DFT results

compound  symmetry  system  functional  result
KSbF6  Fm-3m  +1.5% uniaxial strain along [001]  DFT-PBEsol  electron effective mass 1.12 m_e
NaNiF₃  #221  -  SevenNet-0 (machine-learned potential)  shear modulus (Hill average) 31.40 GPa; Young's modulus (Hill average) 82.90 GPa; highest zone-centre vibration of the computed cell 528.5 cm⁻¹; Poisson's ratio (Hill average) 0.320; longitudinal speed of sound in a polycrystal 5.737 km/s; transverse speed of sound in a polycrystal 2.951 km/s
HfTi₃Bi₂P₂  #156  -  r2SCAN+rVV10  formation energy -0.87 eV/atom
DyPd₂Pb  #225  -  DFT-r2SCAN  volume 20.1 Å³/atom
BaBF₅  #31  -  HSE06+BSE  binding energy of the lowest direct exciton 2.040 eV; energy of the lowest bright exciton 8.123 eV; onset of strong absorption (10 per μm) 7.916 eV; reflectance at 589 nm 4.314 %; refractive index at 589 nm 1.524; refractive index at 193 nm 1.686
RbRuO3  R-3m  on the lattice of KRuO3  DFT-r2SCAN  calculated band gap 0.00 eV
Cd₂Zr₃O₈  #12  -  DFT-PBEsol  formation energy -2.69 eV/atom
MnIn₂SnO₆  #146  -1.5% biaxial strain in the (10-10) plane  DFT-r2SCAN  volume 12.2 Å³/atom
C₈H₆I₄  #2  at 1.5 GPa  DD-r2SCANH  calculated band gap 3.80 eV
Re4Fe7RhSi4  P-43m  -  MS-PBEl  density of states within about 0.4 eV of the Fermi level 0.648 states/eV per atom; spin polarisation near the Fermi level 47.66 %; largest spin moment on one atom 1.472 μB
Au₉ZnGa₂  #123  -  PET-OMat-S (machine-learned potential)  lowest optical phonon at the zone centre (negative if imaginary) 15.23 cm⁻¹
C5H5FBrN  P21/m  at 1.5 GPa  r2SCAN+D4  calculated band gap 2.74 eV